First-principles data

Compound & Space group & Case & Method & Specific surface energy [J m⁻²] \\
\hline
Li3Al5Te8 & P1 & (012) surface & r2SCAN+rVV10 & 0.5 \\